First-principles data

* amorphous Ga-Zn oxide (Ga:Zn = 2:1), defect-free, quenched sample 3: LAK ΔSCF on r²SCAN geometries (remark: such values missed their lab check; a learned potential made the glass) avg. O 1s − Ga 2p BE separation shift (sample minus β-Ga2O3 crystal) -0.07 eV, change in the mean O 1s − Zn 2p binding energy difference relative to crystalline ZnO -0.12 eV
* non-crystalline Ga-Zn oxide of metal composition Ga:Zn = 5:1, pristine, quenched model 4: HSE06 ΔSCF on r²SCAN geometries (remark: such values missed their lab check; a learned potential made the glass) avg. O 1s − Ga 2p BE separation shift (sample minus β-Ga2O3 crystal) -0.11 eV, change in the mean O 1s − Zn 2p binding energy difference relative to crystalline ZnO -0.17 eV